Task: estimate the r2SCAN on r2SCAN+rVV10 geometries result for a surface W atom (bonded to 10 W, and to O of the adsorbate; 0.1 Å above the adsorbate-free surface's top heavy atom) beside intact adsorbed RuCpEt(CO)2 on bare W(110) (coverage 0.88 per nm²).
Answer: Bader charge of W (ground state) 0.26 e and Bader charge of W (with the core hole, counting its charge) -0.30 e